* CH<sub>2</sub>CCHCC(a) → CHCCHCC(a) + H(a) on NiAl(110)-Al/Ni: harmonic transition-state theory on rev-vdW-DF2 (remark: this method missed its lab check on barriers) base-10 logarithm of the forward reaction rate constant in s⁻¹ at 200 °C 2.7, base-10 logarithm of the forward reaction rate constant in s⁻¹ at 300 °C 4.6, base-10 logarithm of the forward reaction rate constant in s⁻¹ at 400 °C 5.9, log10 of the reverse reaction rate per site in s⁻¹ at unit coverages and 300 °C 8.6
* amorphous Ga-Zn oxide (Ga:Zn = 1:2), Ga atom (bonded to 4 O; 3.19 Å from the defect) at an O vacancy holding one H (charge +1; as H on metal; the missing O was bonded to 2 Ga and 1 Zn; nearest metals Ga at 1.8 Å, Zn at 1.9 Å, Zn at 2.5 Å, Ga at 3.2 Å and Zn at 3.6 Å): r²SCAN (remark: such values missed their lab check; a learned potential made the glass; includes a lasting rearrangement of the glass) ⁷¹Ga quadrupole coupling constant (C_Q) -25.3 MHz, quadrupolar asymmetry parameter η<sub>Q</sub> 0.57